Formula, Case, Theory, Remark, Optical effective mass of the holes [m_e], Unscreened plasma energy [eV]
"carbon-doped c-BN (F-43m) (C on 6.25% of N sites, 5.3×10²¹ C atoms per cm³)", "periodic neutral impurities, r2SCAN lattice of the undoped host, spin-orbit coupling neglected", TASK on r2SCAN geometries, "the same calculation in HSE06 missed its lab check; the mass is rough, as the band is strongly mixed", 0.744, 3.14